crystal, space group, theory, remark, E_form [eV per atom], experiment
BiSbTe3, C2, DFT (PBE), -, -0.07, -
B20 CoSi, P213, DFT (PBEsol), -, -0.74, formation enthalpy = -100 kJ/mol (298 K)
Li2CoNiO4, I-4m2, r2SCAN meta-GGA, doubtful: it includes the strain energy of another functional's geometry, -1.57, -
In5GaP6, P31m, DFT (PBEsol), -, -0.23, -
KYSn2O6, Fm-3m, MACE-MPA-0 (machine-learned potential), -, -2.02, -
TaMoS3Se, P3m1, r2SCAN+rVV10, doubtful: it includes the strain energy of another functional's geometry, -1.03, -
CeIr2Ga2, I4/mmm, DFT (PBEsol), -, -0.65, -
Li2CrSiO5, Pmn21, PBE+U, -, -2.57, -
PtAgCu2, R3m, r2SCAN meta-GGA, doubtful: it includes the strain energy of another functional's geometry, -0.01, -
Zr3PtSi4, Pm, DFT-LDA, doubtful: it includes the strain energy of another functional's geometry, -0.77, -
VTiSi4, F222, DFT (PBEsol), -, -0.61, -
CoCrTe4, P21/c, DFT (PBEsol), doubtful, -0.17, -